DFT results

a bilayer of α-In2Se3-type In2S3 (fourfold side up) on α-In2Se3-type In2S3 (fourfold side down) with its upper layer shifted 5/12 of the cell's long diagonal from AbBcA AbCcA stacking, sites lettered from the bottom, anions in capitals, AbBcA BcAaB is at 1/3 by r2SCAN+rVV10 (remark: not checked against measurements) → energy relative to AbBcA BcAaB stacking 10.58 meV per unit cell, interlayer spacing between the facing atomic planes 3.025 Å